First-principles data

Crystal  Case  Method  Remark  Thermochemical threshold energy at 0 K [eV]
gas-phase ion-pair formation e⁻ + MoOCl(OtBu) → MoOCl⁻ + OtBu⁺ (rearranged) + e⁻  -  PBE0-D3(BJ)//ωB97X-D3(BJ)  not checked against measurements; a ground state's spin is unsure  8.76
gas-phase reaction e + Rh(NH3) → Rh⁺ + NH3 + 2e  -  B2GP-PLYP-D3(BJ)//ωB97X-D3(BJ)  not checked against measurements; an atom's spin-orbit lowering may be too small  8.28
gas-phase EI fragmentation pathway SiBrI3 + e⁻ → SiBrI2 + I⁺ + 2e⁻  -  B2GP-PLYP-D3(BJ)//ωB97X-D3(BJ)  not checked against measurements  13.11
dipolar dissociation (DD) channel e⁻ + HNCO → [NCO]⁻ + H⁺ + e⁻ (gas phase)  parent molecule: isocyanic acid  B2GP-PLYP-D3(BJ)//ωB97X-D3(BJ)  not checked against measurements  14.71